{"formula": "carbon–iridium neutral-atom pair in isolation", "case": "ΔE = E_pair − ΣE_atom, lowest electronic state identified", "xc": "scalar-relativistic MP2", "remark": "not checked against measurements; lacks spin-orbit coupling, which matters here", "two-body interaction energy at 0.8 Å separation [eV]": 121.7, "two-body interaction energy at 0.9 Å separation [eV]": 66.16, "two-body interaction energy at 1 Å separation [eV]": 34.26, "two-body interaction energy at 1.1 Å separation [eV]": 15.57, "two-body interaction energy at 1.2 Å separation [eV]": 4.445, "two-body interaction energy at 1.3 Å separation [eV]": -2.159}
{"formula": "boron–hafnium neutral-atom pair in isolation", "case": "ΔE = E_pair − ΣE_atom, lowest electronic state identified", "xc": "scalar-relativistic MP2", "remark": "not checked against measurements; lacks spin-orbit coupling, which matters here", "two-body interaction energy at 1.5 Å separation [eV]": 1.308, "two-body interaction energy at 1.8 Å separation [eV]": -1.935}
{"formula": "rubidium–hafnium neutral-atom pair in isolation", "case": "ΔE = E_pair − ΣE_atom, lowest electronic state identified", "xc": "scalar-relativistic Hartree-Fock", "remark": "not checked against measurements; lacks spin-orbit coupling, which matters here", "two-body interaction energy at 3 Å separation [eV]": 0.599}
{"formula": "an isolated pair of neutral Mn and Y atoms", "case": "lowest electronic state found, relative to the separate atoms", "xc": "scalar-relativistic MP2", "remark": "not checked against measurements; less sure, as one determinant describes the pair poorly; far from CCSD(T), as second order isn't enough", "two-body interaction energy at 1.6 Å separation [eV]": -0.705, "two-body interaction energy at 1.8 Å separation [eV]": -0.433}
{"formula": "xenon–platinum neutral-atom pair in isolation", "case": "ΔE = E_pair − ΣE_atom, lowest electronic state identified", "xc": "scalar-relativistic r2SCAN", "remark": "not checked against measurements", "two-body interaction energy at 0.4 Å separation [eV]": 8905.3, "two-body interaction energy at 0.45 Å separation [eV]": 6214.8, "two-body interaction energy at 0.5 Å separation [eV]": 4494.5, "two-body interaction energy at 0.6 Å separation [eV]": 2513.0, "two-body interaction energy at 0.7 Å separation [eV]": 1454.1, "two-body interaction energy at 0.8 Å separation [eV]": 872.3}
{"formula": "hydrogen–cesium neutral-atom pair in isolation", "case": "ΔE = E_pair − ΣE_atom, lowest electronic state identified", "xc": "scalar-relativistic Hartree-Fock", "remark": "not checked against measurements", "two-body interaction energy at 0.6 Å separation [eV]": 93.35, "two-body interaction energy at 0.7 Å separation [eV]": 60.24, "two-body interaction energy at 0.8 Å separation [eV]": 39.41, "two-body interaction energy at 0.9 Å separation [eV]": 26.28, "two-body interaction energy at 1 Å separation [eV]": 17.96, "two-body interaction energy at 1.1 Å separation [eV]": 12.65}
{"formula": "aluminum–iron neutral-atom pair in isolation", "case": "ΔE = E_pair − ΣE_atom, lowest electronic state identified", "xc": "scalar-relativistic LDA", "remark": "not checked against measurements", "two-body interaction energy at 1.6 Å separation [eV]": 1.253, "two-body interaction energy at 1.8 Å separation [eV]": -1.269, "two-body interaction energy at 2 Å separation [eV]": -2.293, "two-body interaction energy at 2.2 Å separation [eV]": -2.688}
{"formula": "hydrogen–indium neutral-atom pair in isolation", "case": "ΔE = E_pair − ΣE_atom, lowest electronic state identified", "xc": "scalar-relativistic MP2", "remark": "not checked against measurements", "two-body interaction energy at 0.05 Å separation [eV]": 9181.0, "two-body interaction energy at 0.07 Å separation [eV]": 5733.3, "two-body interaction energy at 0.1 Å separation [eV]": 3332.9, "two-body interaction energy at 0.125 Å separation [eV]": 2302.7, "two-body interaction energy at 0.15 Å separation [eV]": 1675.0, "two-body interaction energy at 0.2 Å separation [eV]": 993.4}
{"formula": "an isolated pair of neutral F and Xe atoms", "case": "lowest electronic state found, relative to the separate atoms", "xc": "scalar-relativistic Hartree-Fock", "remark": "not checked against measurements", "two-body interaction energy at 1.8 Å separation [eV]": 2.905, "two-body interaction energy at 2 Å separation [eV]": 1.752, "two-body interaction energy at 2.2 Å separation [eV]": 1.080}
{"formula": "tantalum–gold neutral-atom pair in isolation", "case": "ΔE = E_pair − ΣE_atom, lowest electronic state identified", "xc": "scalar-relativistic r2SCAN", "remark": "not checked against measurements; lacks spin-orbit coupling, which matters here", "two-body interaction energy at 1.1 Å separation [eV]": 187.6, "two-body interaction energy at 1.2 Å separation [eV]": 117.2, "two-body interaction energy at 1.3 Å separation [eV]": 73.37, "two-body interaction energy at 1.4 Å separation [eV]": 45.83, "two-body interaction energy at 1.5 Å separation [eV]": 28.35, "two-body interaction energy at 1.6 Å separation [eV]": 17.12}
{"formula": "isolated neutral Ni–Ni diatomic system", "case": "ΔE = E_pair − ΣE_atom, lowest electronic state identified", "xc": "scalar-relativistic LDA", "remark": "not checked against measurements", "two-body interaction energy at 0.25 Å separation [eV]": 8283.9, "two-body interaction energy at 0.3 Å separation [eV]": 5354.1, "two-body interaction energy at 0.35 Å separation [eV]": 3656.0, "two-body interaction energy at 0.4 Å separation [eV]": 2515.4, "two-body interaction energy at 0.45 Å separation [eV]": 1715.1, "two-body interaction energy at 0.5 Å separation [eV]": 1194.9}
{"formula": "hydrogen–palladium neutral-atom pair in isolation", "case": "ΔE = E_pair − ΣE_atom, lowest electronic state identified", "xc": "scalar-relativistic CCSD(T)", "remark": "not checked against measurements", "two-body interaction energy at 0.05 Å separation [eV]": 8671.0, "two-body interaction energy at 0.07 Å separation [eV]": 5417.8, "two-body interaction energy at 0.1 Å separation [eV]": 3156.0, "two-body interaction energy at 0.125 Å separation [eV]": 2180.6, "two-body interaction energy at 0.15 Å separation [eV]": 1581.1, "two-body interaction energy at 0.2 Å separation [eV]": 927.9}
{"formula": "an isolated pair of neutral K and Sr atoms", "case": "lowest electronic state found, relative to the separate atoms", "xc": "scalar-relativistic ωB97M-V", "remark": "not checked against measurements", "two-body interaction energy at 1.2 Å separation [eV]": 71.54, "two-body interaction energy at 1.3 Å separation [eV]": 51.09, "two-body interaction energy at 1.4 Å separation [eV]": 37.10, "two-body interaction energy at 1.5 Å separation [eV]": 27.18, "two-body interaction energy at 1.6 Å separation [eV]": 20.07, "two-body interaction energy at 1.8 Å separation [eV]": 11.34}
{"formula": "an isolated pair of neutral Cu and In atoms", "case": "lowest electronic state found, relative to the separate atoms", "xc": "scalar-relativistic CCSD(T)", "remark": "not checked against measurements; less sure, as one determinant describes the pair poorly", "two-body interaction energy at 1 Å separation [eV]": 160.8, "two-body interaction energy at 1.1 Å separation [eV]": 101.5}
{"formula": "argon–rhenium neutral-atom pair in isolation", "case": "ΔE = E_pair − ΣE_atom, lowest electronic state identified", "xc": "scalar-relativistic LDA", "remark": "not checked against measurements", "two-body interaction energy at 0.7 Å separation [eV]": 591.2, "two-body interaction energy at 0.8 Å separation [eV]": 357.4, "two-body interaction energy at 0.9 Å separation [eV]": 219.8}
{"formula": "an isolated pair of neutral As and Pt atoms", "case": "lowest electronic state found, relative to the separate atoms", "xc": "scalar-relativistic LDA", "remark": "not checked against measurements", "two-body interaction energy at 0.8 Å separation [eV]": 527.1, "two-body interaction energy at 0.9 Å separation [eV]": 322.9, "two-body interaction energy at 1 Å separation [eV]": 200.0}
{"formula": "oxygen–silver neutral-atom pair in isolation", "case": "ΔE = E_pair − ΣE_atom, lowest electronic state identified", "xc": "scalar-relativistic MP2", "remark": "not checked against measurements", "two-body interaction energy at 0.2 Å separation [eV]": 7136.6, "two-body interaction energy at 0.25 Å separation [eV]": 4427.6, "two-body interaction energy at 0.3 Å separation [eV]": 2885.7, "two-body interaction energy at 0.35 Å separation [eV]": 1975.4, "two-body interaction energy at 0.4 Å separation [eV]": 1410.9, "two-body interaction energy at 0.45 Å separation [eV]": 1034.0}
{"formula": "isolated neutral K–K diatomic system", "case": "ΔE = E_pair − ΣE_atom, lowest electronic state identified", "xc": "scalar-relativistic LDA", "remark": "not checked against measurements", "two-body interaction energy at 0.2 Å separation [eV]": 7108.5, "two-body interaction energy at 0.25 Å separation [eV]": 4568.1, "two-body interaction energy at 0.3 Å separation [eV]": 3073.3, "two-body interaction energy at 0.35 Å separation [eV]": 2109.0, "two-body interaction energy at 0.4 Å separation [eV]": 1500.6, "two-body interaction energy at 0.45 Å separation [eV]": 1104.7}
{"formula": "germanium–niobium neutral-atom pair in isolation", "case": "ΔE = E_pair − ΣE_atom, lowest electronic state identified", "xc": "scalar-relativistic MP2", "remark": "not checked against measurements", "two-body interaction energy at 0.4 Å separation [eV]": 3891.3, "two-body interaction energy at 0.45 Å separation [eV]": 2788.2, "two-body interaction energy at 0.5 Å separation [eV]": 2064.4, "two-body interaction energy at 0.6 Å separation [eV]": 1097.5, "two-body interaction energy at 0.7 Å separation [eV]": 613.6, "two-body interaction energy at 0.8 Å separation [eV]": 367.7}
{"formula": "titanium–iron neutral-atom pair in isolation", "case": "ΔE = E_pair − ΣE_atom, lowest electronic state identified", "xc": "scalar-relativistic Hartree-Fock", "remark": "not checked against measurements", "two-body interaction energy at 0.2 Å separation [eV]": 10657.7, "two-body interaction energy at 0.25 Å separation [eV]": 6539.3, "two-body interaction energy at 0.3 Å separation [eV]": 4183.5, "two-body interaction energy at 0.35 Å separation [eV]": 2806.2, "two-body interaction energy at 0.4 Å separation [eV]": 1971.7, "two-body interaction energy at 0.45 Å separation [eV]": 1440.1}
{"formula": "hydrogen–tellurium neutral-atom pair in isolation", "case": "ΔE = E_pair − ΣE_atom, lowest electronic state identified", "xc": "scalar-relativistic LDA", "remark": "not checked against measurements", "two-body interaction energy at 0.25 Å separation [eV]": 686.6, "two-body interaction energy at 0.3 Å separation [eV]": 462.6, "two-body interaction energy at 0.35 Å separation [eV]": 319.8, "two-body interaction energy at 0.4 Å separation [eV]": 226.9, "two-body interaction energy at 0.45 Å separation [eV]": 165.2, "two-body interaction energy at 0.5 Å separation [eV]": 123.3}
{"formula": "an isolated pair of neutral Fe and Br atoms", "case": "lowest electronic state found, relative to the separate atoms", "xc": "scalar-relativistic CCSD(T)", "remark": "not checked against measurements", "two-body interaction energy at 0.4 Å separation [eV]": 2845.2, "two-body interaction energy at 0.45 Å separation [eV]": 2003.6, "two-body interaction energy at 0.5 Å separation [eV]": 1461.3, "two-body interaction energy at 0.6 Å separation [eV]": 827.9, "two-body interaction energy at 0.7 Å separation [eV]": 487.0, "two-body interaction energy at 0.8 Å separation [eV]": 291.1}
{"formula": "fluorine–gold neutral-atom pair in isolation", "case": "ΔE = E_pair − ΣE_atom, lowest electronic state identified", "xc": "scalar-relativistic ωB97M-V", "remark": "not checked against measurements", "two-body interaction energy at 0.25 Å separation [eV]": 6848.5, "two-body interaction energy at 0.3 Å separation [eV]": 4399.7, "two-body interaction energy at 0.35 Å separation [eV]": 2945.7, "two-body interaction energy at 0.4 Å separation [eV]": 2052.9, "two-body interaction energy at 0.45 Å separation [eV]": 1472.1, "two-body interaction energy at 0.5 Å separation [eV]": 1072.3}
{"formula": "beryllium–indium neutral-atom pair in isolation", "case": "ΔE = E_pair − ΣE_atom, lowest electronic state identified", "xc": "scalar-relativistic MP2", "remark": "not checked against measurements", "two-body interaction energy at 1.5 Å separation [eV]": 6.077, "two-body interaction energy at 1.6 Å separation [eV]": 4.139, "two-body interaction energy at 1.8 Å separation [eV]": 1.892, "two-body interaction energy at 2 Å separation [eV]": 0.856, "two-body interaction energy at 2.2 Å separation [eV]": 0.201, "two-body interaction energy at 2.4 Å separation [eV]": -0.148}
{"formula": "an isolated pair of neutral Rh and Re atoms", "case": "lowest electronic state found, relative to the separate atoms", "xc": "scalar-relativistic CCSD(T)", "remark": "not checked against measurements; lacks spin-orbit coupling, which matters here", "two-body interaction energy at 1.8 Å separation [eV]": 1.021}
{"formula": "an isolated pair of neutral Pd and In atoms", "case": "lowest electronic state found, relative to the separate atoms", "xc": "scalar-relativistic ωB97M-V", "remark": "not checked against measurements", "two-body interaction energy at 0.8 Å separation [eV]": 621.7, "two-body interaction energy at 0.9 Å separation [eV]": 389.1, "two-body interaction energy at 1 Å separation [eV]": 251.0, "two-body interaction energy at 1.1 Å separation [eV]": 163.6, "two-body interaction energy at 1.2 Å separation [eV]": 107.6, "two-body interaction energy at 1.3 Å separation [eV]": 70.26}
{"formula": "an isolated pair of neutral Mn and Sb atoms", "case": "lowest electronic state found, relative to the separate atoms", "xc": "scalar-relativistic LDA", "remark": "not checked against measurements", "two-body interaction energy at 1.3 Å separation [eV]": 42.64, "two-body interaction energy at 1.4 Å separation [eV]": 27.30, "two-body interaction energy at 1.5 Å separation [eV]": 17.12, "two-body interaction energy at 1.6 Å separation [eV]": 9.891, "two-body interaction energy at 1.8 Å separation [eV]": 2.154, "two-body interaction energy at 2 Å separation [eV]": -0.970}
{"formula": "lutetium–bismuth neutral-atom pair in isolation", "case": "ΔE = E_pair − ΣE_atom, lowest electronic state identified", "xc": "scalar-relativistic CCSD(T)", "remark": "not checked against measurements; lacks spin-orbit coupling, which matters here", "two-body interaction energy at 1.2 Å separation [eV]": 146.1, "two-body interaction energy at 1.3 Å separation [eV]": 97.86, "two-body interaction energy at 1.4 Å separation [eV]": 65.49, "two-body interaction energy at 1.5 Å separation [eV]": 43.77, "two-body interaction energy at 1.6 Å separation [eV]": 29.15, "two-body interaction energy at 1.8 Å separation [eV]": 12.39}
{"formula": "scandium–nickel neutral-atom pair in isolation", "case": "ΔE = E_pair − ΣE_atom, lowest electronic state identified", "xc": "scalar-relativistic ωB97M-V", "remark": "not checked against measurements", "two-body interaction energy at 0.5 Å separation [eV]": 1072.3, "two-body interaction energy at 0.6 Å separation [eV]": 547.6, "two-body interaction energy at 0.7 Å separation [eV]": 295.6, "two-body interaction energy at 0.8 Å separation [eV]": 169.4, "two-body interaction energy at 0.9 Å separation [eV]": 101.1, "two-body interaction energy at 1 Å separation [eV]": 60.80}
{"formula": "helium–copper neutral-atom pair in isolation", "case": "ΔE = E_pair − ΣE_atom, lowest electronic state identified", "xc": "scalar-relativistic PBE0", "remark": "not checked against measurements", "two-body interaction energy at 0.05 Å separation [eV]": 11415.5, "two-body interaction energy at 0.07 Å separation [eV]": 7174.0, "two-body interaction energy at 0.1 Å separation [eV]": 4215.8, "two-body interaction energy at 0.125 Å separation [eV]": 2954.4, "two-body interaction energy at 0.15 Å separation [eV]": 2168.2, "two-body interaction energy at 0.2 Å separation [eV]": 1258.4}
{"formula": "germanium–barium neutral-atom pair in isolation", "case": "ΔE = E_pair − ΣE_atom, lowest electronic state identified", "xc": "scalar-relativistic Hartree-Fock", "remark": "not checked against measurements", "two-body interaction energy at 1.3 Å separation [eV]": 67.13, "two-body interaction energy at 1.4 Å separation [eV]": 46.60, "two-body interaction energy at 1.5 Å separation [eV]": 32.34, "two-body interaction energy at 1.6 Å separation [eV]": 22.45, "two-body interaction energy at 1.8 Å separation [eV]": 10.89, "two-body interaction energy at 2 Å separation [eV]": 5.360}
{"formula": "tin–tantalum neutral-atom pair in isolation", "case": "ΔE = E_pair − ΣE_atom, lowest electronic state identified", "xc": "scalar-relativistic MP2", "remark": "not checked against measurements; lacks spin-orbit coupling, which matters here", "two-body interaction energy at 2 Å separation [eV]": 1.307, "two-body interaction energy at 2.2 Å separation [eV]": -1.137, "two-body interaction energy at 2.4 Å separation [eV]": -1.466}